Simulation summary

scheelite-type SmAsO4, n-type carriers | hybrid DFT (HSE06) | thermoelectric power at 900 K and a carrier density of 1e+18 cm⁻³ -716 uV/K | thermoelectric power at 900 K and a carrier density of 1e+19 cm⁻³ -518 uV/K | thermoelectric power at 900 K and a carrier density of 1e+20 cm⁻³ -331 uV/K | thermoelectric power at 900 K and a carrier density of 1e+21 cm⁻³ -168 uV/K
monoclinic Bi3Ba4SbO12 (C2/m, no. 12), p-type conduction | r2SCAN+SOC (remark: The undoped crystal's own electrons and holes change the coefficient by 10 μV/K or more up to 10¹⁸ per cm³ at 900 K, and the second set's often at heavier doping and lower temperature too. Those values hang on the gap, and on giving electrons and holes the same relaxation time. r2SCAN usually makes a gap too narrow. HSE06 gives these bands a gap of 1.33 eV) | thermoelectric power at 900 K and a carrier density of 1e+18 cm⁻³ 348 uV/K | thermoelectric power at 900 K and a carrier density of 1e+19 cm⁻³ 518 uV/K | thermoelectric power at 900 K and a carrier density of 1e+20 cm⁻³ 329 uV/K | thermoelectric power at 900 K and a carrier density of 1e+21 cm⁻³ 130 uV/K
rhombohedral Th3N4 (R-3m, no. 166), n-type carriers | HSE06+SOC | thermoelectric power at 900 K and a carrier density of 1e+18 cm⁻³ -745 uV/K | thermoelectric power at 900 K and a carrier density of 1e+19 cm⁻³ -547 uV/K | thermoelectric power at 900 K and a carrier density of 1e+20 cm⁻³ -349 uV/K | thermoelectric power at 900 K and a carrier density of 1e+21 cm⁻³ -159 uV/K
monoclinic PdAgO2 (P2/m, no. 10), n-type carriers | r2SCAN+SOC (remark: The undoped crystal's own electrons and holes change the coefficient by 10 μV/K or more up to 10¹⁸ per cm³ at 300 K, up to 10²⁰ at 600 K and up to 10²⁰ at 900 K, and the second set's often at heavier doping and lower temperature too. Those values hang on the gap, and on giving electrons and holes the same relaxation time. r2SCAN usually makes a gap too narrow. HSE06 gives these bands a gap of 1.23 eV) | thermoelectric power at 900 K and a carrier density of 1e+18 cm⁻³ -116 uV/K | thermoelectric power at 900 K and a carrier density of 1e+19 cm⁻³ -127 uV/K | thermoelectric power at 900 K and a carrier density of 1e+20 cm⁻³ -189 uV/K | thermoelectric power at 900 K and a carrier density of 1e+21 cm⁻³ -117 uV/K